Calculated properties

When the etch step (*Si)2(*SiF)GeF + H(g) → (*Si)2GeHF + *SiF• (H• breaking the Ge-Si dimer bond, from the Ge side) on Si0.5Ge0.5(100)-(2×1), with one F on each dimer atom (at a site where one Ge atom starts bonded to F at 1.74, Si at 2.40, Si at 2.41, Si at 2.46 Å, 1.22 nm² cell) is calculated with r²SCAN+rVV10 (remark: this method missed its lab check on barriers; no saddle was found; one random arrangement of the alloy; semilocal DFT tends to lower or remove radicals' barriers), the forward activation energy, relative to the initial state (IS) is 0.00 eV.
When the reaction O-H* + SiMe3Cl + pyridine → O-SiMe3* + pyridine·HCl (first ligand exchange) on hydroxylated α-cristobalite SiO2(101) with 4.9 single silanols per nm² (1.63 nm² cell) is calculated with ωB97M-V//r²SCAN+rVV10 with a CCSD(T) cluster correction (remark: r2SCAN+rVV10 missed its lab check on barriers), the Ea from the adsorbed state is 1.03 eV, the transition-state energy relative to the separated reactants is -0.36 eV, the ΔE‡_rev (adsorbed products) is 1.28 eV and the overall reaction barrier, maximum energy rise from any state to a subsequent state, including product desorption is 1.03 eV.
We ran ωB97M-V//r²SCAN+rVV10 on the reaction Ta(NtBu)(NMe2)3 → TaC10H27N4* (in which the surface's N-Si bond parts; Ta(NtBu)(NMe2)3 = (tert-butylimido)tris(dimethylamido)tantalum) on amorphous Si3N4 with 4.3 NH2 and 4.3 NH per nm² (1.16 nm² cell) (remark: r2SCAN+rVV10 missed its lab check on barriers; crowded by its periodic images; its edge-sharing tetrahedra may be unusually reactive; one patch of a glass that a learned potential made; the slab has a lower form) and found that its activation barrier relative to the adsorbed state is 1.22 eV.
We ran rev-vdW-DF2//r²SCAN+rVV10 on the etch step (*Ge)(*Si)(*SiH)SiH + HCl(g) → (*Si)(*SiH)SiHCl + *GeH (HCl breaking the Si-Ge back bond; Ge in place of one of the site's Si neighbours) on Si(100)-(2×1):H with one H on each dimer atom (1.18 nm² cell) (remark: r2SCAN+rVV10 missed its lab check on barriers; a lower path may exist) and found that its Ea from the adsorbed state is 1.26 eV, its transition-state energy relative to the separated reactants is 1.08 eV, its reverse activation energy is 1.13 eV and its overall barrier (largest rise from any state to a later one) is 1.26 eV.